Relaxed structures from a DFT study of the reaction N(CH3)2* → CH3NCH2* + H* on Al-terminated θ-CuAl2(001) precovered with 13.7 O per nm²

They can include metastable forms and reference structures, such as a clean host or a free molecule. Learned potentials proposed many of the starting structures, and made any amorphous part.

A slab (Al64Cu24O20), relaxed in rev-vdW-DF2 with the first 48 atoms held:
108
Lattice="12.0884 0 0 0 12.0884 0 0 0 25" pbc="T T F"
Al 3.979 0.957 6
Al 10.023 0.957 6
Al 0.957 2.065 6
Al 7.001 2.065 6
Al 5.088 3.979 6
Al 11.132 3.979 6
Al 2.065 5.088 6
Al 8.11 5.088 6
Al 3.979 7.001 6
Al 10.023 7.001 6
Al 0.957 8.11 6
Al 7.001 8.11 6
Al 5.088 10.023 6
Al 11.132 10.023 6
Al 2.065 11.132 6
Al 8.11 11.132 6
Cu 0 0 7.218
Cu 6.044 0 7.218
Cu 3.022 3.022 7.218
Cu 9.066 3.022 7.218
Cu 0 6.044 7.218
Cu 6.044 6.044 7.218
Cu 3.022 9.066 7.218
Cu 9.066 9.066 7.218
Al 2.065 0.957 8.435
Al 8.11 0.957 8.435
Al 5.088 2.065 8.435
Al 11.132 2.065 8.435
Al 0.957 3.979 8.435
Al 7.001 3.979 8.435
Al 3.979 5.088 8.435
Al 10.023 5.088 8.435
Al 2.065 7.001 8.435
Al 8.11 7.001 8.435
Al 5.088 8.11 8.435
Al 11.132 8.11 8.435
Al 0.957 10.023 8.435
Al 7.001 10.023 8.435
Al 3.979 11.132 8.435
Al 10.023 11.132 8.435
Cu 0 0 9.653
Cu 6.044 0 9.653
Cu 3.022 3.022 9.653
Cu 9.066 3.022 9.653
Cu 0 6.044 9.653
Cu 6.044 6.044 9.653
Cu 3.022 9.066 9.653
Cu 9.066 9.066 9.653
Al 6.781 2.215 10.653
Al 3.925 6.982 10.718
Al 11.149 10.01 10.699
Al 9.962 0.909 10.807
Al 3.897 0.995 10.833
Al 0.999 8.118 10.843
Al 0.883 2.112 10.867
Al 4.885 4.126 10.922
Al 1.981 4.984 10.95
Al 8.065 5.031 10.946
Al 10.104 6.969 10.879
Al 6.998 8.16 10.875
Al 5.032 10.108 10.853
Al 2.01 11.08 10.897
Al 8.026 11.056 10.903
Al 10.965 4.064 11.253
Cu 11.986 0.042 12.009
Cu 6.145 0.204 11.997
Cu 6.141 6.124 12.047
Cu 9.066 9.087 12.022
Cu 8.594 2.701 12.097
Cu 2.978 2.983 12.132
Cu 0.183 6.181 12.113
Cu 3.045 9.186 12.084
O 10.486 3.566 13.093
Al 11.3 1.942 13.498
Al 4.253 11.065 13.52
Al 11.185 7.98 13.585
O 5.291 0.408 13.747
Al 4.133 4.796 13.677
Al 8.127 6.667 13.734
Al 1.918 7.157 13.739
O 10.108 9.4 13.743
Al 7.275 9.828 13.707
Al 1.318 10.305 13.679
O 5.213 6.232 13.832
O 3.398 8.155 13.876
O 11.973 11.328 13.906
Al 8.209 0.967 13.982
Al 7.255 3.596 13.98
Al 5.198 8.002 13.972
Al 10.183 11.167 13.981
Al 1.045 4.3 14.149
O 9.918 6.775 14.128
O 5.468 9.828 14.107
Al 2.414 1.419 14.156
O 5.461 3.66 14.215
O 0.746 8.579 14.231
O 2.599 11.582 14.174
O 10.021 0.931 14.325
O 0.82 2.401 14.295
Al 10.236 4.988 14.289
O 7.128 8.06 14.317
O 8.288 11.238 14.286
O 2.496 5.431 14.369
O 8.35 4.936 14.502
Al 5.24 1.916 14.698
O 7.106 1.989 14.966
O 11.761 4.831 15.085
O 3.619 1.909 15.312
